Computed values

A neutral F interstitial defect (F_i) in LaNiO6At (#149) (27-atom supercell, elemental reference states) was studied in r2SCAN+rVV10, where its defect formation energy equals -1.9 eV.
Within DFT-PBEsol, a (001) slab of LiUN2 (lithium uranium nitride) (#141) (8.3 Å thick film) is found to have a density of states within about 0.2 eV of the Fermi level of 1.008 states/eV per atom, a spin polarisation near the Fermi level of 97.60 % and a largest spin moment on one atom of 0.854 μB.
Within DFT-HSE06, a Bi atom occupying a Se lattice site (BiSe) in ordered PbSe0.4Te0.6 (#71) (1 out of 6) is found to have a calculated widest gap near the Fermi level of 0.695 eV and a calculated gap between filled and empty levels of 0.000 eV.
Within DFT-PBEsol, IrRh2Co4 intermetallic (#44) is found to have a mean distance from Rh to its 12 nearest neighbours of 2.586 Å.